Simulation summary

## A-site-ordered perovskite EuCu3Fe4O12
r2SCAN meta-GGA results
formation energy per atom: -1.51 eV atom⁻¹

## monoclinic Ga2GeO5 in No. 14
r2SCAN+rVV10 results
formation energy per atom: -2.02 eV atom⁻¹